Simulation summary

| formula | symmetry | functional | states at the Fermi level [per eV per atom] |
|---|---|---|---|
| LaPdGa | P-62m | DFT (r2SCAN) | 0.71 |
| tetragonal PdMn₄Zr₅ | P4/mmm, No. 123 | DFT (r2SCAN) | 0.70 |